Simulation summary

ilmenite-type NaMnCl3, +3% biaxial strain in the (11-20) plane, other dimensions held; PBEsol (remark: without LO-TO splitting); highest-frequency Γ mode without LO–TO splitting: 226 cm-1
Sr2MgZn (P4/mmm), +3.38% shear strain between [100] and [001]; HSE06 (remark: without LO-TO splitting); highest-frequency Γ mode without LO–TO splitting: 166 cm-1
ZrCuSn (P63mc), +1.5% biaxial strain in the (0001) plane, other dimensions held; PBEsol (remark: without LO-TO splitting); highest-frequency Γ mode without LO–TO splitting: 201 cm-1
W2NbIr (P42/mmc); SevenNet-l3i5 (machine-learned potential) (remark: without LO-TO splitting); highest-frequency Γ mode without LO–TO splitting: 305 cm-1